Calculations on the point defect Ca_Sr (4-fold site) in Sr3Mg2 (space group P4/mbm) (substituted fraction x = 1/18) with r2SCAN+SOC (remark: doubtful: it includes the strain energy of another functional's geometry) yield a substitution energy E_sub of 0.0 eV.